Zn<sub>3</sub>V<sub>5</sub>O<sub>15</sub> (P-1, No. 2) / r2SCAN+U / modulus of elasticity in shear: 35 GPa / tensile modulus: 94 GPa
In<sub>4</sub>TeSe<sub>5</sub> (Imma, No. 74) / HSE06 / calculated bandgap: 0.25 eV
La<sub>23</sub>RuO<sub>24</sub>(O<sub>2</sub>)<sub>12</sub> (Pm, No. 6) / r2SCAN / crystallographic density D<sub>x</sub>: 6.05 g/cc / formation energy with respect to competing phases: 57 meV/atom / cohesive energy of the solid: 6.25 eV atom⁻¹
La<sub>7</sub>Tl (Fm-3m, No. 225) / r2SCAN / crystallographic density D<sub>x</sub>: 7.16 g/cc / cohesive energy of the solid: 3.82 eV atom⁻¹ / electronic DOS g(E<sub>F</sub>): 1.24 per eV per atom
ZnSnF4 (C2/c) / a fit to the RPA's screening (on r2SCAN's bands) / range-separation parameter μ: 1.34 Å⁻¹
Ba<sub>5</sub>PbBi<sub>6</sub>O<sub>17</sub>F (P1, No. 1) / r2SCAN / magnetic moment per atom: 0.00 μ_B/atom
LiGeO<sub>2</sub>F (P2<sub>1</sub>/m, No. 11) / r2SCAN+rVV10 / bulk modulus B: 159 GPa
GaAlAs<sub>2</sub>O<sub>8</sub> (P-1, No. 2) / r2SCAN+rVV10 / conduction-band density of states effective mass: 0.32 m_e / hole density-of-states effective mass: 8.20 m_e / smallest vertical gap to the next band up among states near the conduction band edge: 1.72 eV / effective electron mass m<sub>n</sub>* in the direction of lowest mass: 0.31 m_e / maximum directional electron effective mass: 0.36 m_e / energy separation between the CBM and the opposite-spin conduction band edge: 0.00 eV
Ba<sub>3</sub>Ir<sub>2</sub>O<sub>9</sub> (P6<sub>3</sub>/mmc, No. 194) / HSE06 / calculated bandgap: 2.25 eV
Mg4MnNbN6 (C2) / r2SCAN / calculated bandgap: 0.00 eV
CuRhP2O7 (P21) / r2SCAN+rVV10 / modulus of elasticity in shear: 48 GPa / tensile modulus: 120 GPa
β-manganese(II) orthogermanate(001) slab / r2SCAN+U / γ<sub>surf</sub>: 0.99 J/m^2